| Compound | System | Functional | Remark | Result |
|---|---|---|---|---|
| amorphous 3:1:2 indium-gallium-zinc oxide | Zn atom (bonded to 4 O; 2.43 Å from the defect) at an O vacancy (charge 0; the missing O was bonded to 1 In, 1 Ga and 2 Zn; nearest metals Ga at 1.7 Å, In at 1.9 Å, Zn at 2.4 Å, Zn at 2.9 Å and Zn at 2.9 Å) | r2SCAN meta-GGA | such values missed their lab check; a learned potential made the glass; includes a lasting rearrangement of the glass | quadrupole coupling C_Q of ⁶⁷Zn 38.0 MHz; field-gradient asymmetry η 0.59 |
| amorphous indium-zinc oxide (1:1 In:Zn) | O atom (bonded to 3 In and 1 Zn; 2.94 Å from the defect) at an O vacancy (charge 0; the missing O was bonded to 3 In and 1 Zn; nearest metals Zn at 1.9 Å, In at 2.1 Å, In at 2.2 Å, In at 2.7 Å and Zn at 3.3 Å) | LAK on r2SCAN geometries | such values missed their lab check; a learned potential made the glass; the structure isn't a minimum in HSE06; it may ionize in a larger cell | quadrupole coupling C_Q of ¹⁷O -2.45 MHz |